DFT results

| compound | theory | result |
|---|---|---|
| oxygen on the Ru(0001)-supported Pt monolayer following 30 L O₂ exposure at 400 K | kinetic Monte Carlo on r²SCAN (our DFT code) | θO 0.00 ML |
| Ga substituting for Si in atomic plane 4 of the interface between amorphous Ti₀.₅₀(Si,Ge)0.50 and Si₀.₅Ge₀.₅ (site 1, coordinated by 2 Ge and 2 Si, sample 1) | a tunnelling model on r²SCAN (VASP, relaxed, k points: 4) | log10(ρc [Ω·cm²]) -9.38 |